With r2SCAN meta-GGA, we obtain for (Zn, Si)-codoped Al0.67Sc0.33N in the rocksalt structure (4.17% and 4.17% of cation sites, respectively) (zero stress, one Al28Sc16Si2Zn2N48 special quasirandom structure (SQS)) (remark: the same calculation in r2SCAN+rVV10 missed its lab check) an energy relative to the wurtzite phase of 187.4 meV per formula unit.
Calculations on cubic (zinc blende) AlN with 18.8 cation% substitutional Be and compensating N vacancies (6.25% of N sites) (zero stress, one Al39Be9N45 special quasirandom structure (SQS)) with DFT-LDA (remark: not checked against measurements) yield an energy relative to the wurtzite phase of 98.4 meV per formula unit.
Calculations on Li-doped rocksalt Zn0.67Mg0.33O with 4.17% cation substitution and charge-compensating vacancies on 2.08% of the oxygen sites (zero stress, one Zn30Mg16Li2O47 special quasirandom structure (SQS)) with DFT (PBEsol) (remark: the same calculation in r2SCAN+rVV10 missed its lab check) yield an energy relative to the wurtzite phase of 39.9 meV per formula unit.
With r2SCAN meta-GGA, we obtain for Be+Hf co-substituted AlN in the zinc blende structure (cation site fractions: Be 8.33%, Hf 8.33%) (zero stress, one Al40Be4Hf4N48 special quasirandom structure (SQS)) (remark: not checked against measurements) an energy relative to the wurtzite phase of 43.9 meV per formula unit.
With HSE06 on r²SCAN+rVV10 geometries, we obtain for ZnO with 4.17% cation-site Ce doping compensated by 4.17% cation-site vacancies in the layered-hexagonal (h-BN-type) phase, layers held planar (zero stress, one Zn44Ce2O48 special quasirandom structure (SQS)) (remark: not checked against measurements) an energy relative to the wurtzite phase of 134.0 meV per formula unit.
With DFT-LDA, we obtain for ZnO constrained to the flat-layered hexagonal structure and containing 4.17% Na on a cation basis plus compensating V_O on 2.08% of the O sublattice (zero stress, one Zn46Na2O47 special quasirandom structure (SQS)) (remark: not checked against measurements) an energy relative to the wurtzite phase of 97.4 meV per formula unit.
Calculations on (In, Y)-codoped AlN in the rocksalt structure (16.7% and 16.7% of cation sites, respectively) (zero stress, one Al32In8Y8N48 special quasirandom structure (SQS)) with r²SCAN+rVV10 (remark: this method missed its lab check) yield an energy relative to the wurtzite phase of 377.4 meV per formula unit.
With DFT (PBEsol), we obtain for layered hexagonal (held flat) Al0.75Sc0.25N with Mg on 2.08% of the cation sites and Si on 2.08% of the cation sites (stress-free, one quasi-random Al34Sc12SiMgN48 cell) (remark: not checked against measurements) an energy relative to the wurtzite phase of 76.5 meV per formula unit.